Calculated properties

## amorphous Al2O3 with 7.2 OH per nm², reaction [C2H5O]* + MoOCl4 → Cl* + [C2H5O]MoOCl3 at a full inhibitor layer of ethanol (bound by EtOH + OH* → C2H5O* + H2O; 5.4 per nm²), less one molecule per cell,, 1.11 nm² cell
r²SCAN+rVV10 results
remark: an unconfirmed saddle; one patch of a glass that a learned potential made; the slab has a lower form
reacting Mo-O distance at the transition state: 3.02 Å
reacting Cl-Al distance at the transition state: 2.69 Å
reacting Mo-Cl distance at the transition state: 2.43 Å